Computed values

## ordered W0.75Mo0.25Te2 [Pm, no. 6], point defect V_Te^{×} (site 8 of 8), 24-atom cell, from the pure elements
optB88-vdW results
remark: doubtful: it includes the strain energy of another functional's geometry
formation energy: 1.9 eV

## Li4H3O3Br [P21/m]
PBE results
lattice constant a: 5.458 Å
lattice constant b: 7.628 Å
lattice constant c: 6.556 Å
density: 1.935 g/cm³
mean distance to the nearest neighbour: 1.475 Å
β of the conventional cell: 93.93 °
measured: Li4H3O3Br (phase not stated): density 1.85 g/cm³ (solid close to peritectic temperature (289 C))

## Si2CGe(1 1 0) [I-42d, no. 122], 7.0 Å film
PBEsol results
calculated band gap: 0.0 eV

## Heusler InCu2Lu(1 1 0) [Fm-3m, no. 225], 9.3 Å film
PBE results
mean distance to the nearest neighbour: 2.799 Å
distance between the film's outermost nuclei: 7.222 Å
shortest distance between two atoms: 2.780 Å

## GeSiP2 [Cm]
PBEsol results
calculated band gap: 0.0 eV

## ordered Zr0.5Ti0.5Si [Pmn21, no. 31], point defect N_i^{×}, 32-atom cell, from the pure elements
PBEsol results
formation energy: 0.0 eV

## MgZnO2 [Pmn21], (100) surface, 6.5 Å film
SevenNet-l3i5 (machine-learned potential) results
surface energy: 1.1 J/m2

## ordered ZrPtGe0.5Si0.5 [R3m, no. 160]
PET-OMat-S+D3(BJ) (machine-learned potential) results
elastic constant C44: 58.12 GPa